DFT results

Crystal & Space group & Case & Method & Remark & Result \\
\hline
tetragonal Cd$_{2}$MgTe$_{3}$ & I$\bar{4}$m2 & - & PBE & - & lattice parameter along the a axis 4.666 Å; lattice constant c 19.65 Å; volumetric mass density 4.906 g/cm³; mean nearest-neighbour (NN) spacing 2.841 Å \\
monoclinic PbSn$_{9}$ & C2 & under an applied pressure of 2 GPa & PBEsol & doubtful: the k-mesh, or the interpolation on it, may be too coarse & lattice parameter along the a axis 10.31 Å; unit-cell edge length b 8.284 Å; lattice constant c 6.198 Å \\